DFT results

Crystal & System & Method & Remark & a$_{iso}$(¹¹⁵In) [MHz] & Smallest-magnitude principal value of the ¹¹⁵In hyperfine tensor [MHz] & Principal value of A(¹¹⁵In) with the second-largest magnitude [MHz] & Largest-magnitude principal value of the ¹¹⁵In hyperfine tensor [MHz] \\
\hline
amorphous InGaZnO4 (cooled at 270 K/ps) & In atom (neighbours O at 2.09, 2.10, 2.15, 2.18 and 2.27 Å; nearest metal Ga at 3.15 Å; 2.42 Å from the defect) at an O vacancy (charge +1; the missing O was bonded to 2 In and 2 Zn; nearest metals Zn at 1.8 Å, In at 2.0 Å, Zn at 2.1 Å, In at 2.4 Å and Ga at 3.4 Å) & r2SCAN meta-GGA & not checked against measurements; a learned potential made the glass; it may ionize in a larger cell; this method's Ga and In couplings were 30 to 70% too small in two measured radicals; the isotropic part lacks core polarization; this form is never the stable one in HSE06 & 243 & 239 & 241 & 250 \\